{"formula": "ordered InI0.5Cl0.5", "case": "two-dimensional crystal", "xc": "HSE06", "calculated band gap [eV]": 2.64}
{"formula": "germanium monotelluride", "case": "film, in (11-20) orientation,, about 8 Å thick, with Cd for the outermost Ge", "xc": "rev-vdW-DF2", "mean distance to the nearest neighbour [Å]": 2.797, "height between the outermost atoms [Å]": 7.049, "distance from a replaced site to the nearest atom of the rest of the film [Å]": 2.802}